DFT results

compound  space group  case  theory  RPBE formation energy with respect to the mixture of competing phases [meV/atom]
Hf₃Lu₂  Cmcm, No. 63  compare: mixture  RPBE against the same mixture relaxed again  33
Ta₃Zn₂BiO₁₂  P4̄2₁m, No. 113  compare: mixture  RPBE against the same mixture relaxed again  81
chalcopyrite BeSiP₂  -  compare: mixture  RPBE against the same mixture  -135
CrAl3C3  P63/mmc  compare: mixture  RPBE against the same mixture relaxed again  127
NbPS  Immm  compare: mixture  RPBE against the same mixture relaxed again  76
full-Heusler Fe2TiGe  Fm-3m  compare: mixture  RPBE against the same mixture relaxed again  -48
Ga₂Rh₃Li  P3̄m1, No. 164  compare: mixture  RPBE against the same mixture relaxed again  -21
Cr2SnF8  P-1  compare: mixture  RPBE against the same mixture relaxed again  -4
NiTe₃  P3̄m1, No. 164  compare: mixture  RPBE against the same mixture relaxed again  73
FeSi-type OsSi  P213  compare: mixture  RPBE against the same mixture relaxed again  13
Pa₄Ba₅O₁₅  P3̄c1, No. 165  compare: mixture  RPBE against the same mixture relaxed again  45
TiMn₂Si₄O₁₂  P1̄, No. 2  compare: mixture  RPBE against the same mixture relaxed again  52
IrYSi  Pnma, No. 62  compare: mixture  RPBE against the same mixture relaxed again  -24
Cs2Sc5Th3As4Te6  R-3m  compare: mixture  RPBE against the same mixture relaxed again  46